With transition-state theory on r2SCAN+rVV10, we obtain for the reaction H2O(g) → OH* + H* (dissociative adsorption) at two neighbouring top atoms (bare C and bare C) on otherwise H-passivated 4H-SiC(000-1) (surface cell area 0.98 nm²) (remark: this method missed its lab check on barriers; a lower path may exist; a spin crossing wasn't calculated) a base-10 logarithm of the per-site rate (s⁻¹, per free site) of barrier crossing from the gas at 1 Torr and 1100 °C of 1.9, a base-10 logarithm of the per-site rate (s⁻¹, per free site) of barrier crossing from the gas at 1 Torr and 1350 °C of 2.3 and a base-10 logarithm of the per-site rate (s⁻¹, per free site) of barrier crossing from the gas at 1 Torr and 1600 °C of 2.6.
Calculations on an O atom (bonded to 3 Ga; 2.67 Å from the defect) at an O vacancy holding one H (charge +1; as H on metal; the missing O was bonded to 3 Ga; nearest metals Ga at 1.9 Å, Ga at 2.1 Å, Ga at 2.1 Å, Ga at 3.0 Å and Ga at 3.2 Å) in amorphous Ga2O3 with r2SCAN meta-GGA (remark: not checked against measurements; a learned potential made the glass; without the cell's charged background, about 0.2 eV higher per unit of positive charge; with the core hole its sign may differ) yield an O 1s XPS binding energy shift (initial-state approximation) referenced to the mean of all O sites in the defect-free film of -0.22 eV and an initial-state O 1s core-level shift (CLS) from the same atom's binding energy in the pristine structure of 0.09 eV.
Calculations on the elementary step MoO(OH)Cl2(ads) + H(ads) → MoOCl2(ads) + H2O(ads) on the Si-terminated (110) surface of Mo5Si3 with harmonic transition-state theory on optB88-vdW//rev-vdW-DF2 (remark: the same calculation in rev-vdW-DF2 missed its lab check on barriers; a bond is so stretched that an adsorbate may be little more than its pieces; close to its periodic image, so may depend on the cell's size; the barrier may be far too high, as the path may not begin at the reactant's lowest pose; only an estimate, as no saddle converged) yield a log10(k_f/s⁻¹) at 200 °C, per site at unit coverages of -7.7, a log10(k_f/s⁻¹) at 300 °C, per site at unit coverages of -4.2 and a log10(k_f/s⁻¹) at 400 °C, per site at unit coverages of -1.6.
Calculations on an O atom (bonded to 1 In, 1 Ga and 1 Zn; 3.33 Å from the defect) at an O vacancy (charge 0; the missing O was bonded to 1 In and 3 Zn; nearest metals Zn at 1.5 Å, In at 1.9 Å, Zn at 2.3 Å, Zn at 2.5 Å and Zn at 3.7 Å) in amorphous indium gallium zinc oxide with an atomic ratio of In:Ga:Zn = 2:1:2 with r2SCAN meta-GGA (remark: not checked against measurements; a learned potential made the glass; with the core hole its sign may differ) yield an O 1s XPS binding energy shift (initial-state approximation) referenced to the mean of all O sites in the defect-free film of 0.13 eV and an initial-state O 1s core-level shift (CLS) from the same atom's binding energy in the pristine structure of 0.23 eV.
Calculations on CH3C(CH2)N* → CH3CN* + CH2* on Si/CoSi2(111) (Si-terminated substrate, 16.1 added Si/nm²) (1.12 nm² surface supercell) with RPBE//rev-vdW-DF2 (remark: not checked against measurements) yield a reaction energy with each species adsorbed separately of 1.38 eV.
Calculations on a vacuum-separated ZrO2 (101) slab containing 5 cation planes and constructed from the nonpolar orthorhombic structure (space group Pbcn) (bare slab, Miller indices for a 5.0 × 5.6 × 5.2 Å cell) with r2SCAN on r2SCAN+rVV10 geometries (remark: not checked against measurements; the Pbcn crystal isn't quite a minimum; it may have no barrier to the lower form; only metastable) yield a γ_surf (mean of both faces) of 1.58 J m-2 and an abs. face-to-face vacuum-level offset of 0.38 eV.
Calculations on vacancy-assisted zinc migration in divanadium nitride in P-31m, No. 162 (V-site substitutional–vacancy pair, vacancy also on the V site) with RPBE on r2SCAN geometries (remark: the same calculation in r2SCAN missed its lab check; a structure wasn't relaxed in its final electronic state) yield a diffusion activation energy at constant vacancy concentration of 2.36 eV.
With r2SCAN+rVV10, we obtain for a bilayer of α-In2Se3-type In2Te3 (fourfold side up) on α-In2Se3-type In2Te3 (fourfold side down) in AbBcA BaCcB stacking (sites lettered from the bottom, anions in capitals) (remark: not checked against measurements; a layer's own planes slip at some shifts, so it may keep its form only by symmetry) a valence band edge position E_V relative to E_vac above the slab (at 0.33 of the path from Γ to M) of -4.709 eV, a fraction of the VBM probability density in layer 1 from the bottom of 65 %, a fraction of the VBM probability density in layer 2 from the bottom of 35 %, a conduction band minimum (CBM) relative to the top-side vacuum level, at 0.89 of the way from Γ to M of -3.896 eV, a CBM weight on layer 1 from the bottom of 37 % and a CBM weight on layer 2 from the bottom of 63 %.
With HISS, we obtain for a C_La center in hexagonal lanthanum oxide (net magnetization 1 μB (q = -2), 2 μB (q = -3), metastable geometry for q = -2) (remark: one charge is never the lowest (negative U); the same atoms are lower as another defect; the carrier changes its orbital on the way; one vibration describes it poorly; the host also self-traps holes; from an extrapolated curve; such barriers missed their lab check, and real ones can be far lower) an E_b,p (classical, CC diagram, q = -3 before capture) of 2.19 eV.
Calculations on helium hopping between interstitial positions in iridium monosilicide in Pnma, No. 62 (via kick-out of Si by He, along [001], the slowest diffusion direction) with r2SCAN+rVV10 + harmonic transition-state theory on rescaled r2SCAN geometries and vibrations (remark: not checked against measurements; the barrier within one plane is at rougher settings; one hop wasn't confirmed by a DFT saddle, so a barrier may be higher; most of the impurity would be trapped at vacancies, so a measured diffusivity would be lower) yield a log₁₀[D(100 °C)/(m² s⁻¹)] of -27.1, a log₁₀[D(400 °C)/(m² s⁻¹)] of -17.3, a log₁₀[D(800 °C)/(m² s⁻¹)] of -12.8, a diffusion activation energy Q (from the slope of the Arrhenius plot at 400 °C) of 1.63 eV and a log10 of the diffusion pre-exponential factor D_0 (m²/s) at 400 °C of -5.1.
With r2SCAN meta-GGA, we obtain for an O atom (bonded to 1 In and 2 Ga; 2.81 Å from the defect) at an O vacancy (charge 0; the missing O was bonded to 3 Ga; nearest metals Ga at 1.5 Å, Ga at 1.6 Å, Ga at 2.6 Å, Ga at 3.5 Å and Zn at 3.5 Å) in amorphous indium gallium zinc oxide with an atomic ratio of In:Ga:Zn = 1:4:1 (remark: not checked against measurements; a learned potential made the glass; with the core hole its sign may differ) an O 1s XPS binding energy shift (initial-state approximation) referenced to the mean of all O sites in the defect-free film of -0.08 eV and an initial-state O 1s core-level shift (CLS) from the same atom's binding energy in the pristine structure of 0.62 eV.
With HSE06 on r2SCAN geometries, we obtain for an O atom (bonded to 3 In and 1 Zn; 3.87 Å from the defect) at an O vacancy (charge 0; the missing O was bonded to 1 In and 2 Zn; nearest metals Zn at 1.4 Å, Zn at 1.7 Å, In at 1.9 Å, Zn at 3.4 Å and Zn at 3.5 Å) in amorphous In-Zn oxide (In:Zn = 1:1) (remark: such values missed their lab check; a learned potential made the glass) a C_Q(¹⁷O) of -2.81 MHz.